Simulation summary

1. BrI2NaSr (P21/m): r2SCAN+rVV10 magnitude of CQ(Sr) 16.0 MHz, highest NQR transition frequency for Sr 2.63 MHz, Vzz at the Br nucleus -2.63 ×10²¹ V/m², η of the EFG at Br 0.28, magnitude of CQ(Br) 19.7 MHz, highest NQR transition frequency for Br 9.96 MHz